NiPdGe in P4/nmm; the RPA on a second structure type (on r²SCAN's orbitals); relative energy of the half-Heusler form by the RPA: 239 meV per atom
RhPdSb in P4/nmm; the RPA on a second structure type (on r²SCAN's orbitals); relative energy of the half-Heusler form by the RPA: 159 meV per atom